According to LAK on r2SCAN geometries, an O atom (bonded to 2 Ga and 1 Zn; 2.73 Å from the defect) at interstitial H (charge -1; as H on metal; nearest metals Ga at 1.5 Å, Zn at 1.7 Å, Ga at 2.9 Å, Ga at 3.3 Å and Ga at 3.4 Å) in amorphous In-Ga-Zn oxide (In:Ga:Zn = 1:4:1) (remark: such values missed their lab check; a learned potential made the glass; usually not the lowest form at this charge) has an oxygen-17 quadrupolar coupling C_Q of 4.55 MHz.
At the HSE06 (partly with r2SCAN force constants) + T-matrix and Boltzmann transport level, interstitial Mg in zinc-blende GeSi in F-43m (ordered model, charge +2, no free-carrier scattering) (remark: the same calculation in r2SCAN missed its lab check on dopants that give free carriers; the real, disordered material conducts heat much less well) shows a phonon thermal conductivity at 300 K and a defect density of 1 × 10¹⁷ cm⁻³ of 133 W m-1 K-1, a phononic thermal conductivity at 300 K with 1 × 10¹⁸ defects per cubic centimeter of 132 W m-1 K-1, a lattice heat conductivity for 1 × 10¹⁹ defects per cubic centimeter at 300 K of 124 W m-1 K-1, a kph (300 K, defect conc. 1e20 cm⁻³) of 88.6 W m-1 K-1 and a lattice thermal conductivity κL (300 K, 1e21 defects/cm³) of 41.0 W m-1 K-1.
According to harmonic transition-state theory on r2SCAN+rVV10//rev-vdW-DF2, *CH2CHCH2 → *CH2CHCH + *H on the Al/Ni-terminated NiAl(110) facet (remark: the same calculation in rev-vdW-DF2 missed its lab check on barriers) has a decadic logarithm of the forward rate coefficient in s⁻¹ at 200 °C of 5.6, a decadic logarithm of the forward rate coefficient in s⁻¹ at 300 °C of 6.8, a decadic logarithm of the forward rate coefficient in s⁻¹ at 400 °C of 7.7 and a lg(k_rev/s⁻¹) at 300 °C, site-normalised, unit coverages of 6.1.
According to r²SCAN, a Zn atom (bonded to 4 O at 1.90 to 2.08 Å) in amorphous multicomponent oxide with In, Ga and Zn cations in a mole ratio of 1:2:1 (defect-free quenched configuration #1) (remark: such values missed their lab check; a learned potential made the glass) has a ⁶⁷Zn C_Q of -21.7 MHz and a quadrupolar asymmetry parameter ηQ of 0.43.
According to r2SCAN-D4/SMD//B3LYP-D4, Si–Ge bond cleavage by aqueous HF2⁻ in Si(OSiH3)(GeH3)2-GeH3 (a cluster model of SiGe beneath its native oxide) (with 3 extra explicit water molecules and 1 M etchant, via an associative route) (remark: this method missed its lab check) has a ΔG of the reactant complex vs. separated reactants (25 °C) of 32.0 kJ/mol, a ΔG(separated reactants → TS1) for Si-F formation with 2 H transfers at 25 °C of 44.8 kJ/mol, a relative free energy ΔG of the adduct IM1 at 25 °C (separated reactants taken as zero) of 40.9 kJ/mol, a Gibbs energy of the 2nd intermediate with respect to the infinitely separated reactants at 25 °C (bond ruptured, new group attached to the centre) of 51.7 kJ/mol, a ΔG‡ of TS3 for Si–F formation with H transfer at 25 °C, measured from the separated reactants of 55.3 kJ/mol and a relative free energy ΔG of the bond-cleaved intermediate Int3 bearing a new group on the centre at 25 °C (separated reactants taken as zero) of 45.9 kJ/mol.
According to LAK on r2SCAN geometries, an O atom (bonded to 3 In and 1 Zn; to 2 In and 1 Zn without the defect; 3.22 Å from the defect) at interstitial H (charge -1; as H on metal; nearest metals Zn at 1.7 Å, In at 1.8 Å, Zn at 2.9 Å, In at 3.2 Å and Ga at 3.3 Å) in amorphous InGaZnO4 of low density (4.75 g/cm³) (remark: such values missed their lab check; a learned potential made the glass; usually not the lowest form at this charge; the sign means little, as η is near 1) has an oxygen-17 quadrupolar coupling C_Q of 1.48 MHz.
According to harmonic transition-state theory on rev-vdW-DF2, *CH3NH → *CH3N + *H on the Si/Ti-terminated Ti5Si3(0001) facet (remark: this method missed its lab check on barriers; the program warned about an electronic state) has a decadic logarithm of the forward rate coefficient in s⁻¹ at 200 °C of 10.8, a decadic logarithm of the forward rate coefficient in s⁻¹ at 300 °C of 11.2, a decadic logarithm of the forward rate coefficient in s⁻¹ at 400 °C of 11.5 and a lg(k_rev/s⁻¹) at 300 °C, site-normalised, unit coverages of -6.1.
According to RPBE//r2SCAN+rVV10, the reaction 1/2 H2(g) → H(surface) on initially clean AlN(10-10) after adsorption of 4.3 H atoms per nm² (cell area 0.93 nm²) (remark: not checked against measurements) has an integral reaction energy at this coverage, averaged from zero coverage of -0.78 eV and an average reaction energy from 2.2 per nm² to this coverage of -0.87 eV.
According to PBE0-D3(BJ), the gas-phase reaction SiH3(NSi2H6) + HF → SiH2F(NSi2H6) + H2 (NSi2H6: disilylamido) has a magnitude of the imaginary frequency at the transition state of 1074 cm-1, a transition-state F-H bond length (bond being broken) of 1.216 angstrom, a transition-state Si-H bond length (bond being broken) of 1.701 angstrom, a forming H-H bond length in the transition state of 0.962 angstrom and a d(Si-F) of the forming bond in the transition state of 1.989 angstrom.
At the r2SCAN+rVV10//rev-vdW-DF2 level, *AlCl3F → *AlCl3 + *F on the Al/Ir-terminated IrAl(110) facet (remark: the same calculation in rev-vdW-DF2 missed its lab check; a lower path, on which other bonds change too, may exist; only an estimate, as no saddle converged) shows a transition-state energy relative to the adsorbed reactant of 0.98 eV.
According to r2SCAN+rVV10//rev-vdW-DF2, the reaction SiCl2CH3* → CH3* + SiCl2* on Si-terminated tetragonal MoSi2(112) (remark: not checked against measurements) has a reaction energy with each species adsorbed separately of -0.18 eV.
According to r2SCAN on HSE06 geometries, a Ga-on-N antisite defect (Ga_N) in wurtzite GaN in P63mc (charge +3, spin 1/2, about Cs symmetry, nucleus: Ga with 4 N at 1.92 to 1.96 Å, 4.63 Å from the atom with the most spin, mean of 2 alike) (remark: this charge is never the stable one; the isotropic part lacks core polarization; in a test radical the isotropic part was over 25% off the all-electron value) has an A_iso(⁶⁹Ga) of 26.4 MHz and a dipolar hyperfine coupling T(⁶⁹Ga) (A∥ = A_iso + 2T) of 4.32 MHz.
At the HSE06 on r2SCAN geometries level, an O atom (bonded to 2 In and 1 Ga; 2.41 Å from the defect) at interstitial H (charge -1; as a hydroxyl; nearest metals In at 2.6 Å, In at 2.7 Å, In at 2.8 Å, In at 2.9 Å and In at 3.1 Å) in amorphous In-Ga oxide (In:Ga = 3:1) (remark: such values missed their lab check; a learned potential made the glass; it may ionize in a larger cell; metals trap two of the electrons, and in HSE06 such forms are almost never as stable as charge +1) shows an oxygen-17 quadrupolar coupling C_Q of 5.40 MHz.
At the r2SCAN+rVV10 level, layer-ordered wurtzite AlN with Sc on 41.7% of cation sites, all in every second (0001) cation layer (variable-cell relaxation to zero stress, Al28Sc20N48 supercell) shows an average Born effective charge of Sc perpendicular to the c axis of 3.16 e, a mean Born effective charge of scandium parallel to the c axis of 3.07 e, an average Born effective charge of Al perpendicular to the c axis of 2.62 e, a mean Born effective charge of aluminum parallel to the c axis of 2.78 e, an average Born effective charge of N perpendicular to the c axis of -2.85 e and a mean Born effective charge of nitrogen parallel to the c axis of -2.90 e.
According to PBE0-D3(BJ)//ωB97X-D3(BJ), F atom loss from gaseous HfF2Cl to form HfFCl (remark: not checked against measurements) has a bond strength (BDE, 0 K) of 6.77 eV.
At the PBEsol on r2SCAN geometries level, the model's 3 O atoms bonded to three Ti and one Hf in the orthorhombic Hf0.5Zr0.5O2 in a stack of orthorhombic Hf0.5Zr0.5O2 thin film between (111)-oriented TiN electrodes (remark: atoms' shifts narrowly missed their lab check; one small model of the interface; the stack's own moments are left out; the shift's zero is unsure by a few tenths of an eV) shows a mean initial-state O 1s binding-energy shift (relative to the mean line 3 to 5.5 Å from the metal in the orthorhombic Hf0.5Zr0.5O2) of 0.14 eV, a lowest initial-state O 1s binding-energy shift (relative to the mean line 3 to 5.5 Å from the metal in the orthorhombic Hf0.5Zr0.5O2) of 0.12 eV and a highest initial-state O 1s binding-energy shift (relative to the mean line 3 to 5.5 Å from the metal in the orthorhombic Hf0.5Zr0.5O2) of 0.16 eV.